Computed values

r²SCAN+rVV10 run on AuPbAs (P3m1), on the lattice of AuSnAs finished: mean density of states in a window of roughly ±0.2 eV centred on E_F = 0.440 states/eV per atom, mean Fermi velocity ⟨v_F⟩ = 10.22 10⁵ m/s